Compound	System	Method	Remark	Eth (Hf ejected as HfF₄) [eV]
bare a-HfO₂ modified by 2:1 F-for-O replacement (2.5/nm²)	recoil ejection of HfF from the surface, kick away from the surface along its normal, on HfF as a whole incl. bridging ligands, 3 Hf-O, 3 Hf-F and 1 F-Hf anchoring bonds, Hf 2.83 Å below the topmost atom, 1.19 nm² cell, 0 K	r²SCAN molecular dynamics	not checked against measurements; may be off, as the trajectory didn't conserve energy well; it passes close to another atom; a learned potential made the glass; the threshold for a recoil of one of its atoms alone could be quite different	17.5